formula & symmetry & system & method & remark & energy relative to the R-3 order with 25% unlike pairs [meV/atom] \\
\hline
MgSnO3 & R-3 & R-3 order with 38% unlike pairs & revPBE+D3 & doubtful: it includes the strain energy of another functional's geometry & 70.86 \\